Calculated properties

With r2SCAN, we obtain for tantalum on the aluminum site in α-aluminum oxide in R-3c, No. 167 (total spin moment of 1 μB in the +1 charge state and 2 μB in the 0 charge state) (remark: such energies were too low in their lab check) a vertical emission energy for recombination of a conduction band electron with the defect in charge state +1 of 1.23 eV, a vertical photoionization energy for electron emission from charge state 0 of 3.54 eV, a vertical emission energy for recombination of a valence band hole with the defect in charge state 0 of 3.61 eV and a vertical valence-band-to-defect transition energy, initial charge +1 of 5.92 eV.